Calculated properties

α-quartz SiO2(0001) with 9.7 geminal silanols per nm², reaction O-H* + WF6 → O-WF5* + HF (first ligand exchange), 1.44 nm² cell by HSE06-D3(BJ)//r²SCAN+rVV10 (remark: r2SCAN+rVV10 missed its lab check on barriers; a lower path may exist) => E$_{a}$ (from the adsorbed state) 0.90 eV, transition-state energy relative to the separated reactants 0.57 eV, reverse activation barrier from an intermediate 0.35 eV, overall barrier height including desorption, max(E$_{j}$ − E$_{i}$) over all states i and later states j 0.90 eV
monoclinic ZrO2 (space group P21/c), Ni on Zr's site, net spin 2 μB at charge -2 and 1 μB at charge -3 by DD-r²SCAN (remark: the carrier changes its orbital on the way; one vibration describes it poorly; such barriers missed their lab check, and real ones can be far lower) => classical activation energy for electron capture at charge -2, from the CC diagram 0.49 eV